DFT results

formula & symmetry & case & theory & result \\
\hline
3R-CuScO$_2$ & - & (11$\bar{2}$0)-plane biaxial strain: +1.5% & r2SCAN meta-GGA & lowest Γ-point phonon frequency excluding acoustic modes (imaginary reported as negative) 138.6 cm^-1 \\
Ga$_3$InAs$_2$Sb$_2$ & Amm2 & external pressure of 6 GPa & r2SCAN+D4 & volume per atom 24.7 A^3/atom \\